crystal	symmetry	system	theory	electron effective mass m* [m_0]
anatase-type zirconia	-	-	vdW-DF2	0.66
monoclinic Ga₅AlAs₆	Cm	+1.6% uniaxial strain along [001]	PBEsol	0.03